At the r2SCAN meta-GGA level, Mg3ScTi15N20 (R3m) (anion: N) shows a hydrolysis reaction energy ΔE for NH3 generation of -1.70 eV per H₂O.